Computed values

We ran r2SCAN on HSE06 geometries on a Ga–vacancy defect pair (Ga$_{Zr}$–Va$_{O}$) in m-zirconium oxide (charge -2, spin 1/2, on the O site with 3 Zr at a mean 2.09 Å, about C1 symmetry, nucleus: Zr with 7 O at 2.04 to 2.27 Å, 3.46 Å from the atom with the most spin) (remark: hardly checked against measurements for such a metal; much of the isotropic part may be the PAW potential's error; the isotropic part is numerically unsure by about 3 MHz; the orbital term is left out, and may be large; the isotropic part lacks core polarization; in a test radical the isotropic part was over 25% off the all-electron value) and found that its isotropic ⁹¹Zr HFCC is -8.94 MHz.